Calculated properties

Zn4S3Se in Pm, +1.5% uniaxial strain along [001]
functional: Stillinger-Weber (force field)
strain energy: 1.250 meV atom⁻¹
uniaxial stress (+ tensile, − compressive): 1.302 GPa